Crystal  Symmetry  Case  Functional  Result  measured
B6 Sc1 Ti2  P6/mmm, hexagonal  -  r²SCAN  volume 9.0 Å³/atom  -
Al2 O5 Ti1  Pnma, orthorhombic  temperature: 300  HSE06  lattice thermal conductivity in its best direction at 300 K by the Boltzmann equation in HSE06 19.26 W/(m K); mean lattice thermal conductivity with one isotope of each element at 300 K by the Boltzmann equation in HSE06 12.18 W/(m K); share of the heat-carrying phonons' scattering that is by four-phonon collisions at 300 K by the Boltzmann equation in HSE06 5.0 %; free path beyond which half of the heat is carried at 300 K by the Boltzmann equation in HSE06 37.6 nm; lattice thermal conductivity along a at 300 K by the Boltzmann equation in HSE06 9.54 W/(m K); lattice thermal conductivity along b at 300 K by the Boltzmann equation in HSE06 19.26 W/(m K)  Al2 O5 Ti1 (Cmcm): thermal conductivity = 2 W/(m K)